Simulation summary

the product complex of the gas-phase protolysis Rh(Me-amd)(CO)2 + CH3SH → Rh(CH3S)(CO)2 + HMe-amd, singlet; HMe-amd: N,N'-dimethylacetamidine, Me-amd: N,N'-dimethylacetamidinate by ωB97M-V//ωB97X-D3(BJ) (remark: not checked against measurements) -> enthalpy change from the free reactants at 298 K -96.9 kJ/mol
the aqueous cleavage of the B-O bond of B(OH)2-OSi(OH)3 (a cluster model of borosilicate glass) by H3PO4, 4 further explicit waters, etchant at 1 mol/L, an alternative to the lowest path found, associative path by ωB97M-V/C-PCM//B3LYP-D4 (remark: this method missed its lab check) -> effective activation Gibbs energy at 25 °C (maximum rise above the lowest preceding minimum, reactants included) 61.4 kJ/mol
Zn-doped monoclinic Hf0.5Zr0.5O2 (P21/c) with Zn on 3.12% of cation sites and charge-compensating vacancies on 1.56% of O sites, epitaxial constraint: polar phase (111), biaxial strain -2%, orientation of lowest energy for this phase, 1 SQS, Zr16Hf15ZnO63 by HSE06 on r2SCAN+rVV10 geometries (remark: not checked against measurements; the monoclinic phase is strongly distorted) -> highest occupied electronic level measured from that of the polar Pca2_1 film, with energies lined up at the anions -0.04 eV, CBM relative to the polar Pca21 film's CBM, anion-aligned 0.20 eV
W-site Ag in amorphous W50Si20N30, mean value over the sites sampled by RPBE on r2SCAN geometries (remark: not checked against measurements; a learned potential made the glass; only 1 site gave a value; sites were chosen for an easy hop of the host's atom) -> Eb(solute–V_W), neighbouring pair, positive for attraction 0.50 eV, Q − Q_self for the vacancy hop, with W as the self-diffusing atom (barrier difference less binding) -2.16 eV
amorphous In-Ga-Zn oxide (In:Ga:Zn = 1:4:1), O atom (bonded to 2 Ga and 2 Zn; 2.75 Å from the defect) at an O vacancy holding one H (charge -1; as H on metal; the missing O was bonded to 1 In, 2 Ga and 1 Zn; nearest metals Zn at 2.1 Å, In at 2.2 Å, Ga at 2.2 Å, Ga at 2.8 Å and Zn at 3.1 Å) by r2SCAN (remark: such values missed their lab check; a learned potential made the glass; it may ionize in a larger cell; metals trap two of the electrons, and in HSE06 such forms are almost never as stable as charge +1) -> ¹⁷O quadrupole coupling constant (C_Q) 3.97 MHz, asymmetry ηQ of the quadrupole coupling tensor 0.33
the reaction Co(tmeda)Cl2* → Co(CH3N(CH2)CH2CH2N(CH3)CH3)Cl2* + H* on Si-terminated CoSi2(111) precovered with 16.1 Si per nm², 1.49 nm² cell, tmeda: tetramethylethylenediamine by RPBE//rev-vdW-DF2 (remark: the clean surface was searched harder than the layer; only an estimate, as no saddle converged; a reactant or product has no intact minimum; it binds differently on the clean surface) -> transition-state destabilisation relative to the clean surface, both energies referenced to the gas (positive = less stable) 0.91 eV
the reactant complex of the gas-phase ligand exchange TaH3Cp2 + Al(CH3)3 → TaH3(CH3)Cp + Al(CH3)2Cp, singlet by ωB97X-D3(BJ) -> S − S(separated reactants) at 298 K and 1 bar -176.1 J/(mol K), Ta–Al distance for the extra bond between the two reactants 3.44 Å, Mayer bond order of the additional Ta–Al bond between the two reactants 0.20, H–Al distance for the extra bond between the two reactants 1.79 Å, Mayer bond order of the additional H–Al bond between the two reactants 0.24, Hirshfeld charge of the first reactant fragment 0.30 e
α-cristobalite SiO2(101) with 4.9 single silanols per nm², reaction O-SiH2(NHtBu)* + O3 → O-SiH(NHtBu)(OOOH)* (oxidant's insertion; following O-H* + SiH2(NHtBu)2 → O-SiH2(NHtBu)* + tBuNH2; the grafted Si is bonded to one O of the surface), 1.63 nm² cell by r2SCAN+rVV10 (remark: not checked against measurements; one determinant describes ozone poorly) -> energy barrier measured from the adsorbed state 0.10 eV, TS energy vs. separated reactants -0.23 eV, energy barrier of the reverse step 3.55 eV, overall energy barrier (largest rise from any state to a later one) 0.10 eV